Calculated properties

The point defect Sb_B in hexagonal boron nitride was studied in HSE06, where its distance between Sb and its nearest neighbor N in the +2 charge state equals 1.87 angstrom, its displacement of Sb from the lattice site in charge state +2 equals 1.07 angstrom, its distance between Sb and its nearest neighbor N in the +1 charge state equals 1.92 angstrom, its displacement of Sb from the lattice site in charge state +1 equals 0.93 angstrom, its distance between Sb and its nearest neighbor N in the 0 charge state equals 1.96 angstrom and its displacement of Sb from the lattice site in charge state 0 equals 0.83 angstrom.